DFT results

## LiSmGe (P-62m)
r2SCAN meta-GGA results
interband imaginary permittivity ε″ at 0.5 eV: 14
interband imaginary permittivity ε″ at 0.75 eV: 12
interband imaginary permittivity ε″ at 1 eV: 11
interband imaginary permittivity ε″ at 1.25 eV: 13
interband imaginary permittivity ε″ at 1.5 eV: 16
interband imaginary permittivity ε″ at 2 eV: 22

## Ba2Au3Zn4Bi (P-4m2)
r2SCAN meta-GGA results
modulus of rigidity: 16.1 GPa
Young's modulus (Y): 44.3 GPa
Poisson ratio: 0.38
ρ: 9.31 g cm⁻³
bulk modulus under hydrostatic loading: 60.9 GPa
universal anisotropy: 0.46

## Nb4MoIr5 (P4/mmm)
r2SCAN meta-GGA results
Nb 4d partial density of states at the Fermi level per eV per Nb atom: 0.93
Mo 4d partial density of states at the Fermi level per eV per Mo atom: 0.88
Ir 5d partial density of states at the Fermi level per eV per Ir atom: 0.42

## Y2GeSe (I41/amd)
r2SCAN+rVV10 results
R at λ = 450 nm: 35 %
R at λ = 550 nm: 34 %
R at λ = 633 nm: 37 %
R at λ = 650 nm: 38 %

## Y2Ge2O7 (P-1)
r2SCAN shifted to the HSE06 gap results
refractive index at 589 nm at 31° to the c axis: 1.85
n (λ = 589 nm, E at 25° to a): 1.86
589 nm refractive index along an indicatrix axis inclined at 41° to b: 1.87

## V2AuGa (P4/mmm)
r2SCAN meta-GGA results
D(EF): 0.35 per eV per atom

## Sc3NiIr2 (P4/mmm)
r2SCAN meta-GGA results
distance between the nearest scandium and nickel atoms: 2.74 Å
distance between the nearest scandium and iridium atoms: 2.77 Å

## Sr2NiGe (R3m)
r2SCAN+rVV10 results
interband imaginary permittivity ε″ at 0.5 eV: 71
interband imaginary permittivity ε″ at 0.75 eV: 28
interband imaginary permittivity ε″ at 1 eV: 24
interband imaginary permittivity ε″ at 1.25 eV: 10
interband imaginary permittivity ε″ at 1.5 eV: 13
interband imaginary permittivity ε″ at 2 eV: 5.1